Simulation summary

Calculations on the (11-20) surface of RhZn2Ga (P63/mmc) (10.4 Å film) with GAM yield a work function of 4.33 eV.
With DFT (PBEsol), we obtain for a (001)-oriented surface of zirconium titanium germanide (ZrTiGe) (I4/mmm, tetragonal) (14.8 Å film) a work function of 3.27 eV.
Calculations on a neutral Si-site vacancy (4-fold site) in barium magnesium gold silicide (Ba2MgAu4Si3) (P-4m2, tetragonal) (40-atom cell, from the pure elements) with hybrid DFT (HSE06) (remark: doubtful: it includes the strain energy of another functional's geometry) yield a formation energy of 0.97 eV.
Calculations on the (100) surface of LaCoGe3 (I4mm) (8.6 Å film) with r2SCAN+rVV10 yield a work function of 4.08 eV.
With DFT (PBEsol), we obtain for intermetallic ScIrGa (P-62m, hexagonal) a bulk modulus of 99 GPa.
With TM, we obtain for a Bi-on-Ge substitution in IrNiGe2Si2 (R-3m, rhombohedral) (1 in 8) (remark: doubtful: it includes the strain energy of another functional's geometry) a substitution energy of 1.72 eV.
With SevenNet-l3i5 (machine-learned potential), we obtain for intermetallic PdPt7Sn (Imm2, orthorhombic) a transverse speed of sound in a polycrystal of 1.538 km/s and an elastic Debye temperature of 205.1 K.
Calculations on intermetallic Ta4MnNb5Ni2 (C2/m, monoclinic) with hybrid DFT (HSE06) yield a density of states within about 0.4 eV of the Fermi level of 0.683 states/eV per atom and an energy of mixing from Ta2Nb3Ni and Ta2Mn3Ni in the R-3m structure of -0.322 meV/atom.